Simulation summary

According to r2SCAN+rVV10, the Au(100) [Fm-3m]/MgSe(100) [Fm-3m] interface has a minimum atom–atom distance between film and substrate of 2.73 Å and an interfacial dipole of 1.23 eV.
At the r2SCAN+rVV10 level, the LaTe(100) [Fm-3m]/PbBrF(001) [P4/nmm] interface shows a minimum atom–atom distance between film and substrate of 3.27 Å and an interfacial dipole of -1.16 eV.
According to r2SCAN+rVV10, the Co2FeAl(111) [Fm-3m]/SmSI(0001) [R-3m] interface has a minimum atom–atom distance between film and substrate of 2.69 Å and an interfacial dipole of 0.179 eV.
According to r2SCAN+rVV10, P-1 CaGe2O5(010) on C2/c Ta2O5(110), fit 2 has a work per unit area to separate the interface into two free surfaces of 1.61 J/m², a minimum atom–atom distance between film and substrate of 1.97 Å and an interfacial dipole of 1.23 eV.
At the r2SCAN+rVV10 with HSE06 band edges level, the Ar(100) [Fm-3m]/Cu2WS4(001) [I-42m] heterojunction shows a VBO (Ar − Cu2WS4) of -4.66 eV and a CBO (Ar − Cu2WS4) of 3.45 eV.
At the r2SCAN+rVV10 with HSE06 band edges level, F-43m SiGe(110) on C2/m MgV2O6(001) shows a VBO (SiGe − MgV2O6) of 3.38 eV and a CBO (SiGe − MgV2O6) of 0.409 eV.
According to r2SCAN with HSE06 band edges, Pt on SiGe(001) (remark: this method failed a lab check: a barrier's change between two nitrides or other such compounds on Si or Ge) has an n-type Schottky barrier height of 0.934 eV and a p-type Schottky barrier height of 0.100 eV.
According to r2SCAN+rVV10, the Cu2CdSnTe4(001) [I-42m]/GeO2(100) [P42/mnm] interface has a work per unit area to separate the interface into two free surfaces of 0.431 J/m², a minimum atom–atom distance between film and substrate of 2.14 Å and an interfacial dipole of -0.893 eV.
According to r2SCAN+rVV10, the TbNiSb(110) [F-43m]/MoTe2(0001) [P63/mmc] interface has a work per unit area to separate the interface into two free surfaces of 0.778 J/m², a minimum atom–atom distance between film and substrate of 2.51 Å and an interfacial dipole of -0.560 eV.
According to r2SCAN+rVV10 with HSE06 band edges, the CuAlO2(10-10) [P63/mmc]/GaAs(100) [F-43m] heterojunction has a VBO (CuAlO2 − GaAs) of -1.96 eV and a CBO (CuAlO2 − GaAs) of 0.240 eV.
According to r2SCAN+rVV10 with HSE06 band edges, Fm-3m CaF2(111) on R-3m AgScO2(01-12), fit 3 has a VBO (CaF2 − AgScO2) of -4.06 eV and a CBO (CaF2 − AgScO2) of 1.91 eV.
At the r2SCAN+rVV10 level, the Sr2NBr(0001) [R-3m]/Ta3N5(001) [Cmcm] interface shows a work per unit area to separate the interface into two free surfaces of 0.360 J/m², a minimum atom–atom distance between film and substrate of 2.80 Å and an interfacial dipole of -0.308 eV.
At the r2SCAN+rVV10 level, the SrO2(001) [I4/mmm]/K3AuO(110) [Pm-3m] interface, coincidence cell 2 shows a work per unit area to separate the interface into two free surfaces of 0.258 J/m², a minimum atom–atom distance between film and substrate of 2.51 Å and an interfacial dipole of 0.807 eV.
At the r2SCAN+rVV10 with HSE06 band edges level, the RbLuSe2(0001) [R-3m]/MgCl2(0001) [P-3m1] heterojunction shows a VBO (RbLuSe2 − MgCl2) of 6.98 eV and a CBO (RbLuSe2 − MgCl2) of 2.63 eV.
According to r²SCAN, an InMg electrode on amorphous ZrO2 (remark: a learned potential made the glass) has a Φm of the separated electrode of 3.56 eV and an unrelaxed W_sep of 1.80 J/m².
According to r2SCAN+rVV10, Fm-3m Au(111) on I4/mmm SrO2(001) (remark: this method failed a lab check: work of separation) has a work per unit area to separate the interface into two free surfaces of 0.661 J/m².
According to r2SCAN+rVV10, the Ti3Se4(10-10) [P63/m]/AlGaAs2(100) [P-4m2] [zincblende (110)] interface has a minimum atom–atom distance between film and substrate of 2.50 Å and an interfacial dipole of -0.955 eV.
At the r2SCAN+rVV10 with HSE06 band edges level, the AlInP2(112) [P-4m2] [zincblende (110)]/BeTe(110) [F-43m] heterojunction shows a VBO (AlInP2 − BeTe) of -0.407 eV and a CBO (AlInP2 − BeTe) of -0.604 eV.
According to r2SCAN+rVV10, the PbS(110) [Fm-3m]/CuInS2(101) [I-42d] interface has a work per unit area to separate the interface into two free surfaces of 0.762 J/m², a minimum atom–atom distance between film and substrate of 2.49 Å and an interfacial dipole of -1.14 eV.
According to r2SCAN+rVV10, the HfH2(101) [I4/mmm]/LaSeF(10-10) [P63/mmc] interface has a minimum atom–atom distance between film and substrate of 2.14 Å and an interfacial dipole of 0.404 eV.
At the PET-MAD, on structures that it relaxed and DFT didn't level, the TiNb2C2 (0001) surface (R-3m, No. 166) (remark: on (0001), nearest to Nb) shows a ΔE‡(H2O* dissociation, MLIP//MLIP) of 0.27 eV and a MLIP transition-state energy for H2O dissociation on MLIP-relaxed structures of -0.46 eV.
At the r2SCAN+rVV10 with HSE06 band edges level, the Sn(100)/polar orthorhombic hafnia-structured HfO2(110) interface shows an n-type Schottky barrier height of 2.39 eV.
According to r2SCAN+rVV10, the Ru(0001)/BeAl2O4(100) interface has a vertical distance across the interface of 2.06 Å.
At the r2SCAN+rVV10 with HSE06 band edges level, 1L-HgI2/1L-ZrNCl shows a CBO (HgI2 − ZrNCl) of 0.613 eV.
At the r²SCAN level, BiScO3 (C2/c, No. 15) shows a r2SCAN work of adhesion to Ag(001) of 0.26 J/m², a r2SCAN interface energy with Ag(001) of 1.49 J/m² and an adhesion-to-cohesion ratio for contact with silver (001) at the r²SCAN level of 0.13.
At the r2SCAN+rVV10 level, the IrO2(100) [P42/mnm]/BaTe3(100) [P-421m] interface shows a minimum atom–atom distance between film and substrate of 2.10 Å and an interfacial dipole of 0.917 eV.
According to dielectric-dependent PBE0, GaN with an amorphous Zr0.9Sn0.1O2 overlayer (remark: a learned potential made the glass) has a calculated Eg of the dielectric of 5.15 eV.
According to r2SCAN+rVV10, the Bi2Te2Se(0001) [R-3m]/Na2Se(111) [Fm-3m] interface has a work per unit area to separate the interface into two free surfaces of 0.250 J/m², a minimum atom–atom distance between film and substrate of 3.14 Å and an interfacial dipole of 0.471 eV.
According to r2SCAN+rVV10 with HSE06 band edges, the Ag2BaSnS4(010) [I222]/Ag3PSe4(010) [Pmn21] heterojunction has a VBO (Ag2BaSnS4 − Ag3PSe4) of 0.422 eV and a CBO (Ag2BaSnS4 − Ag3PSe4) of 0.415 eV.
According to HSE06 with spin–orbit coupling, the Zn0.1875Cd0.8125S0.0625Se0.9375/AlAsSb (Sb fraction 0.5) heterojunction, coherently strained to (110)-oriented InP has a VBO (Zn0.1875Cd0.8125S0.0625Se0.9375 − AlAs0.5Sb0.5) of -0.927 eV, a calculated Eg(Zn0.1875Cd0.8125S0.0625Se0.9375) of 1.49 eV and a calculated Eg(AlAs0.5Sb0.5) of 1.52 eV.
According to HSE06 with spin–orbit coupling, the In0.375Al0.4375Ga0.1875As/Al0.625Ga0.375As0.375Sb0.625 heterojunction, coherently strained to (001)-oriented InP has a CBO (Al0.625Ga0.375As0.375Sb0.625 − In0.375Al0.4375Ga0.1875As) of 0.577 eV, a VBO (In0.375Al0.4375Ga0.1875As − Al0.625Ga0.375As0.375Sb0.625) of -0.468 eV, a calculated Eg(In0.375Al0.4375Ga0.1875As) of 1.28 eV and a calculated Eg(Al0.625Ga0.375As0.375Sb0.625) of 1.38 eV.
At the r2SCAN+rVV10 level, F-43m ScPtSb(110) on Fm-3m KBr(100) shows a work per unit area to separate the interface into two free surfaces of 0.397 J/m², a minimum atom–atom distance between film and substrate of 2.82 Å and an interfacial dipole of 1.72 eV.